Computed values

[DFT (PBE)] ordered Ta0.5Nb0.5C (C2): mean distance from C to its 5 nearest neighbours = 2.195 Å
[DFT (PBEsol)] Zr4Nb2SiCN4 (Cm): mean distance from C to its 5 nearest neighbours = 2.190 Å, mean distance from Si to its 5 nearest neighbours = 2.566 Å